Calculated properties

Task: estimate the GW (G₀W₀@PBEsol) result for triclinic TiSi₂GeO₈ (P1̄, #2) (at a pressure of 16 GPa).
Answer: calculated lowest direct bandgap 4.083 eV

Q: What does rev-vdW-DF2 give for ZrHf2S6 (P-3m1)?
A: The calculated lowest direct bandgap is 1.466 eV.

Q: What does HSE06@PBE give for cubic ordered Cd₀.₇₅Zn₀.₂₅Te (P4̄3m, #215)?
A: The calculated lowest direct bandgap is 1.369 eV.

Task: estimate the PET-OMat-S (machine-learned potential) result for Ba2NbTiO6 (P4/mmm) (remark: without LO-TO splitting).
Answer: ω_max(Γ) 611 1/cm